Relaxed structures from a DFT study of the reaction GaCl3(g) → GaCl2* + Cl* (dissociative adsorption) at two atoms of one trimer (bare As and bare As) on clean InAs(111)B-2×2

They can include metastable forms and reference structures, such as a clean host or a free molecule. Learned potentials proposed many of the starting structures, and made any amorphous part.

A slab (As48Cl3GaH18In36), relaxed in r2SCAN+rVV10 with the first 45 atoms held:
106
Lattice="14.8993 0 0 7.4496 12.9031 0 0 0 30" pbc="T T F"
H 3.526 0.086 6
H 5.761 1.204 6
H 13.061 3.011 6
H 10.976 4.388 6
H 13.211 5.505 6
H 5.611 7.312 6
H 18.425 8.689 6
H 5.761 9.806 6
H 13.061 11.613 6
As 4.966 0 6.51
As 12.416 4.301 6.51
As 4.966 8.602 6.51
H 12.416 0 7.4
H 1.242 2.151 7.4
H 8.691 2.151 7.4
H 4.966 4.301 7.4
H 8.691 6.452 7.4
H 16.141 6.452 7.4
H 12.416 8.602 7.4
H 8.691 10.753 7.4
H 16.141 10.753 7.4
In 4.966 0 9.15
In 12.416 0 9.15
In 1.242 2.151 9.15
In 8.691 2.151 9.15
In 4.966 4.301 9.15
In 12.416 4.301 9.15
In 8.691 6.452 9.15
In 16.141 6.452 9.15
In 4.966 8.602 9.15
In 12.416 8.602 9.15
In 8.691 10.753 9.15
In 16.141 10.753 9.15
As 0 0 10.028
As 7.45 0 10.028
As 3.725 2.151 10.028
As 11.175 2.151 10.028
As 7.45 4.301 10.028
As 14.899 4.301 10.028
As 3.725 6.452 10.028
As 11.175 6.452 10.028
As 7.45 8.602 10.028
As 14.899 8.602 10.028
As 11.175 10.753 10.028
As 18.624 10.753 10.028
In 7.357 4.297 12.628
In 14.811 8.606 12.631
In 22.26 12.901 12.629
In 11.241 2.094 12.659
In 3.788 2.197 12.656
In 14.882 4.3 12.706
In 3.788 6.4 12.657
In 11.248 6.514 12.654
In 7.43 8.607 12.706
In 11.244 10.708 12.66
In 18.691 10.799 12.657
In 14.875 12.895 12.707
As 9.934 4.308 13.149
As 2.476 -0.001 13.19
As 17.377 8.6 13.184
As 2.49 4.297 13.603
As 9.939 8.607 13.606
As 17.386 12.897 13.605
As 13.671 2.146 13.668
As 6.219 2.151 13.666
As 6.224 6.447 13.657
As 13.675 6.455 13.67
As 13.671 10.746 13.684
As 6.221 10.758 13.673
In 2.482 -0.001 15.727
In 9.961 4.348 15.677
In 17.382 8.595 15.719
In 13.558 1.947 16.345
In 6.051 2.324 16.347
In 2.694 4.295 16.298
In 6.08 6.259 16.329
In 13.568 6.654 16.349
In 10.152 8.632 16.3
In 17.599 12.851 16.304
In 13.561 10.583 16.375
In 21.002 10.93 16.356
As 8.747 2.255 16.731
As 1.304 2.04 16.891
As 12.297 4.302 16.898
As 8.751 6.362 16.864
As 16.215 6.55 16.885
As 19.739 8.593 16.888
As 16.213 10.615 16.91
As 8.751 10.871 16.901
As 12.273 12.898 16.914
As 4.946 4.303 17.632
As 12.4 8.604 17.629
As 19.845 12.899 17.631
As 9.226 3.109 18.933
As 9.184 5.563 19.13
As 3.923 0.017 19.192
As 1.761 1.256 19.168
As 11.372 4.3 19.161
As 16.688 7.324 19.161
As 18.841 8.567 19.164
As 16.686 9.823 19.186
As 9.211 11.668 19.174
Cl 7.598 0.017 19.588
Ga 8.064 1.798 20.764
Cl 6.303 2.948 21.191
Cl 9.497 1.509 22.32

A slab (As48Cl3GaH18In36), relaxed in r2SCAN+rVV10 with the first 45 atoms held:
106
Lattice="14.8993 0 0 7.4496 12.9031 0 0 0 30" pbc="T T F"
H 3.526 0.086 6
H 5.761 1.204 6
H 13.061 3.011 6
H 10.976 4.388 6
H 13.211 5.505 6
H 5.611 7.312 6
H 18.425 8.689 6
H 5.761 9.806 6
H 13.061 11.613 6
As 4.966 0 6.51
As 12.416 4.301 6.51
As 4.966 8.602 6.51
H 12.416 0 7.4
H 1.242 2.151 7.4
H 8.691 2.151 7.4
H 4.966 4.301 7.4
H 8.691 6.452 7.4
H 16.141 6.452 7.4
H 12.416 8.602 7.4
H 8.691 10.753 7.4
H 16.141 10.753 7.4
In 4.966 0 9.15
In 12.416 0 9.15
In 1.242 2.151 9.15
In 8.691 2.151 9.15
In 4.966 4.301 9.15
In 12.416 4.301 9.15
In 8.691 6.452 9.15
In 16.141 6.452 9.15
In 4.966 8.602 9.15
In 12.416 8.602 9.15
In 8.691 10.753 9.15
In 16.141 10.753 9.15
As 0 0 10.028
As 7.45 0 10.028
As 3.725 2.151 10.028
As 11.175 2.151 10.028
As 7.45 4.301 10.028
As 14.899 4.301 10.028
As 3.725 6.452 10.028
As 11.175 6.452 10.028
As 7.45 8.602 10.028
As 14.899 8.602 10.028
As 11.175 10.753 10.028
As 18.624 10.753 10.028
In 7.354 4.298 12.629
In 14.813 8.608 12.63
In 22.259 12.899 12.627
In 11.238 2.098 12.658
In 3.788 2.198 12.658
In 14.886 4.303 12.706
In 3.789 6.401 12.66
In 11.249 6.513 12.654
In 7.43 8.603 12.706
In 11.243 10.705 12.661
In 18.689 10.797 12.656
In 14.875 12.895 12.707
As 9.929 4.311 13.151
As 17.377 8.6 13.191
As 9.925 12.902 13.183
As 2.492 4.299 13.611
As 9.938 8.602 13.609
As 17.387 12.898 13.601
As 6.219 2.15 13.669
As 13.671 2.147 13.656
As 6.224 6.446 13.668
As 13.678 6.457 13.667
As 13.67 10.746 13.683
As 6.22 10.755 13.664
In 9.959 4.349 15.679
In 17.381 8.6 15.727
In 9.924 12.899 15.718
In 13.555 1.942 16.327
In 2.689 4.295 16.311
In 6.08 6.263 16.344
In 13.577 6.657 16.345
In 10.153 8.623 16.305
In 20.997 10.933 16.343
In 17.611 12.851 16.297
In 6.056 2.311 16.353
In 13.557 10.585 16.374
As 8.757 2.249 16.732
As 1.298 2.037 16.882
As 12.309 4.306 16.869
As 8.751 6.349 16.893
As 16.219 6.56 16.903
As 19.737 8.6 16.898
As 16.207 10.629 16.904
As 8.743 10.862 16.884
As 12.257 12.894 16.915
As 4.949 4.295 17.632
As 12.404 8.602 17.628
As 19.853 12.9 17.628
As 9.263 3.086 18.935
As 11.403 4.279 19.134
As 3.889 0.002 19.19
As 1.726 1.243 19.159
As 9.217 5.544 19.156
As 16.679 7.362 19.175
As 18.832 8.609 19.174
As 16.679 9.865 19.185
As 9.177 11.657 19.16
Cl 7.377 0.149 19.591
Ga 8.724 1.409 20.76
Cl 10.595 0.427 21.136
Cl 7.818 2.492 22.36

A slab (As48Cl3GaH18In36), relaxed in r2SCAN+rVV10 with the first 45 atoms held:
106
Lattice="14.8993 0 0 7.4496 12.9031 0 0 0 30" pbc="T T F"
H 3.526 0.086 6
H 5.761 1.204 6
H 13.061 3.011 6
H 10.976 4.388 6
H 13.211 5.505 6
H 5.611 7.312 6
H 18.425 8.689 6
H 5.761 9.806 6
H 13.061 11.613 6
As 4.966 0 6.51
As 12.416 4.301 6.51
As 4.966 8.602 6.51
H 12.416 0 7.4
H 1.242 2.151 7.4
H 8.691 2.151 7.4
H 4.966 4.301 7.4
H 8.691 6.452 7.4
H 16.141 6.452 7.4
H 12.416 8.602 7.4
H 8.691 10.753 7.4
H 16.141 10.753 7.4
In 4.966 0 9.15
In 12.416 0 9.15
In 1.242 2.151 9.15
In 8.691 2.151 9.15
In 4.966 4.301 9.15
In 12.416 4.301 9.15
In 8.691 6.452 9.15
In 16.141 6.452 9.15
In 4.966 8.602 9.15
In 12.416 8.602 9.15
In 8.691 10.753 9.15
In 16.141 10.753 9.15
As 0 0 10.028
As 7.45 0 10.028
As 3.725 2.151 10.028
As 11.175 2.151 10.028
As 7.45 4.301 10.028
As 14.899 4.301 10.028
As 3.725 6.452 10.028
As 11.175 6.452 10.028
As 7.45 8.602 10.028
As 14.899 8.602 10.028
As 11.175 10.753 10.028
As 18.624 10.753 10.028
In 14.801 0.022 12.637
In 7.381 4.299 12.634
In 14.82 8.62 12.617
In 7.418 0.001 12.699
In 11.252 2.111 12.662
In 3.786 2.193 12.656
In 14.879 4.289 12.706
In 3.792 6.392 12.657
In 11.232 6.493 12.658
In 7.431 8.599 12.704
In 11.227 10.697 12.662
In 18.698 10.794 12.652
As 9.94 4.295 13.245
As 17.384 8.597 13.174
As 9.919 12.901 13.193
As 2.485 4.293 13.604
As 13.683 6.468 13.611
As 9.933 8.589 13.62
As 17.385 12.899 13.565
As 6.218 2.157 13.658
As 13.663 2.159 13.724
As 6.226 6.442 13.663
As 6.231 10.757 13.653
As 13.664 10.751 13.659
In 17.394 8.587 15.706
In 9.921 12.891 15.73
In 9.994 4.313 15.792
In 17.604 12.82 16.239
In 6.058 2.314 16.335
In 2.682 4.292 16.298
In 6.065 6.25 16.335
In 13.595 6.653 16.262
In 10.143 8.592 16.321
In 13.538 10.56 16.332
In 21.007 10.916 16.325
In 13.554 1.951 16.436
As 8.737 2.187 16.786
As 1.309 2.027 16.918
As 8.719 6.32 16.926
As 16.222 6.558 16.88
As 19.737 8.592 16.894
As 16.192 10.61 16.872
As 8.754 10.85 16.904
As 12.276 12.885 16.9
As 12.364 4.372 16.961
As 4.935 4.284 17.618
As 12.42 8.573 17.597
As 19.816 12.847 17.607
As 9.099 2.933 19.066
As 1.778 1.237 19.189
As 11.638 5.231 19.159
As 9.172 5.46 19.175
As 16.664 7.349 19.154
As 18.819 8.601 19.163
As 16.661 9.845 19.151
As 9.22 11.647 19.178
As 11.385 12.89 19.178
Cl 7.224 2.253 20.016
Ga 11.367 3.209 20.477
Cl 12.97 1.78 20.554
Cl 10.35 3.521 22.351
